Simulation summary

Ge substituting for Si (site 1 of 2) in CaLaAgSi3 in Fmmm (1 in 12) was studied in DFT-HSE06, where its energy of substitution equals -0.02 eV.
Within DFT-PBEsol, trigonal Mg₂Ag₃In in P-3m1, no. 164 is found to have a mean density of states in a window of roughly ±0.2 eV centred on EF of 0.235 states/eV per atom.
tetragonal Cs₂VOF₅ in I4mm, no. 107 was studied in AM05, where its calculated bandgap energy equals 2.93 eV.
rhombohedral Hf₄ZrC₄N in R3m, no. 160 was studied in DFT-r2SCAN, where its mean density of states in a window of roughly ±0.4 eV centred on EF equals 0.141 states/eV per atom.